At the DFT-r2SCAN level, orthorhombic V6Mn5Ir (Immm, #71) shows a volume of 13.6 Å³/atom. At the DFT-r2SCAN level, orthorhombic Cu14ZnAs (Amm2, #38) shows a states at the Fermi level of 0.28 per eV per atom. According to DFT-r2SCAN, orthorhombic Y6Ag5Zn (Cmmm, #65) has an absorption of a small sphere in water (400 to 700 nm) of 30 μm²/μm³ and an absorption of a small sphere in water (700 to 1350 nm) of 8.1 μm²/μm³. According to DFT-r2SCAN, orthorhombic CaAgAl3 (Cmcm, #63) has a shear modulus of 33.1 GPa, a Young's modulus of 85.8 GPa, a Poisson ratio of 0.29, a density of 3.72 g/cm³, a hydrostatic bulk modulus of 69.3 GPa and a universal anisotropy index of 0.63. At the DFT-r2SCAN level, FeCo2Pd6 (C2/m) shows a resistivity times mean free path along worst axis of 13.4 ×10⁻¹⁶ Ω m² and a spin polarisation of current of 68 %. According to DFT-r2SCAN, tetragonal YHfCu4 (P4/mmm, #123) has a mean Bader basin volume (Y) of 15.1 Å³, a mean Bader basin volume (Hf) of 14.2 Å³ and a mean Bader basin volume (Cu) of 16.8 Å³. At the r2SCAN+rVV10 shifted to the HSE06 gap level, monoclinic C3H6S4 (P2_1/c, #14) shows a refractive index at long wavelengths of 1.97, an electronic permittivity of 3.88, a refractive index at 589 nm of 2.02, a birefringence at long wavelengths of 0.112, a birefringence at 589 nm of 0.135 and a Abbe number of 27. At the r2SCAN+U+rVV10 shifted to the HSE06 gap level, trigonal InCrVCl6 (P312, #149) shows a calculated onset above band gap of 0.23 eV, an onset of direct absorption at 10 per μm of 1.79 eV, a direct absorption at 589 nm of 11 per μm and an efficiency of an ideal solar cell 0.5 μm thick by direct absorption of 20.4 %. According to DFT-r2SCAN, YZr2Fe9 (R-3m) has a site moments (Y) of -0.35 μB and a site moments (Zr) of -0.78 μB. At the DFT-r2SCAN level, AgGa8Al5 (I-4) shows a volume of 18.3 Å³/atom. According to r2SCAN+rVV10 shifted to the HSE06 gap, BiAuS2 (Pm) has a calculated onset above band gap of 0.16 eV, an onset of direct absorption at 10 per μm of 2.04 eV, a direct absorption at 589 nm of 14 per μm and an efficiency of an ideal solar cell 0.5 μm thick by direct absorption of 27.3 %. According to DFT-r2SCAN, monoclinic Nb6RuIr5 (C2/m, #12) has a mean interband ε2 from 800 to 2500 nm of 20. According to DFT-r2SCAN, Sc4Pd3Au2 (C2/m) has a states at the Fermi level per eV per atom of its element (Sc 3d) of 0.68, a states at the Fermi level per eV per atom of its element (Pd 4d) of 0.15 and a states at the Fermi level per eV per atom of its element (Au 5d) of 0.079. At the r2SCAN + SOC level, monoclinic Ba3In2Se6 (C2/c, #15) shows a valence spin splitting of 0.00 meV, a valence spin splitting coefficient α of 0.00 eV Å, a conduction spin splitting of 0.00 meV and a conduction spin splitting coefficient α of 0.00 eV Å. At the r2SCAN+rVV10 level, Cs2P2S6 (Immm) shows a volume of 29.4 Å³/atom. At the DFT-r2SCAN level, tetragonal MgHf2Ti (P4/mmm, #123) shows a permittivity at 633 nm (ε1) of -4.6 and a permittivity at 633 nm (ε2) of 23. According to DFT-HSE06, orthorhombic rubidium hexafluorozirconate (Cmcm, #63) has a calculated least direct gap of 8.16 eV and a calculated band gap with spin-orbit coupling of 8.15 eV. According to r2SCAN+U+rVV10, monoclinic MnH2F6 (C2/c, #15) has a volume of 10.6 Å³/atom. According to DFT-r2SCAN, EuPO4 (P21/c) has a magnetic moment of 1.00 μB/atom. At the r2SCAN+rVV10 level, Sr2PbBiP (P21/m) shows a volume of 35.3 Å³/atom. At the DFT-r2SCAN level, orthorhombic Ca2IrPdAl4 (Amm2, #38) shows a states at the Fermi level per eV per atom of its element (Ca 3d) of 0.35, a states at the Fermi level per eV per atom of its element (Ir 5d) of 0.40, a states at the Fermi level per eV per atom of its element (Pd 4d) of 0.11 and a states at the Fermi level per eV per atom of its element (Al 3p) of 0.43. At the r2SCAN+rVV10 shifted to the HSE06 gap level, tetragonal KNaCdTe2 (I-4m2, #119) shows a refractive index at 589 nm (across c) of 2.72 and a refractive index at 589 nm (along c) of 2.93. At the r2SCAN+rVV10 level, tetragonal Sr2SnSb4 (P-4m2, #115) shows a formation energy of -0.65 eV/atom. At the r2SCAN+rVV10 level, tetragonal Tl2CdSnSe4 (I-42m, #121) shows a mean Bader charge (Tl) of 0.57 e, a mean Bader charge (Cd) of 0.80 e, a mean Bader charge (Sn) of 1.26 e and a mean Bader charge (Se) of -0.80 e.